crystal	symmetry	system	functional	remark	result
MnTe2	Pa-3	-	LDA	-	total magnetic moment per atom 0.35 μ_B/atom
ScTaO$_{4}$	I-4m2	keeping the YTaO$_{4}$ lattice	HSE06	-	calculated E$_{g}$ (direct) 4.229 eV
SiGe	Imm2	-	GFN1-xTB (tight binding)	-	average volume per atom 23.1 Å3/atom
GeSb$_{2}$Te$_{4}$	-	2D sheet	WC	doubtful	E$_{vac}$ − E$_{VBM}$ 4.58 eV
TiTa2NbAl12	Pmmm	-	PET-MAD-S 1.6 (machine-learned potential)	-	G$_{H}$ 98.62 GPa; Young's modulus E in the Hill approximation 232.1 GPa
KGe$_{3}$P$_{3}$	Pmc2$_{1}$	+1.2% (001) biaxial strain	LDA	-	largest Ge–ligand distance in the first coordination shell 2.513 Å; out-of-plane strain normal to (001) -0.981 %
Ge11Sn	Cm	-	PBE	doubtful	density of electronic states g(E) within roughly 0.4 eV on either side of the Fermi level 0.070 states/eV per atom
Ba$_{2}$ZrPbO$_{6}$	P4/mmm	under an applied pressure of 8 GPa	PBE	-	average volume per atom 15.1 Å3/atom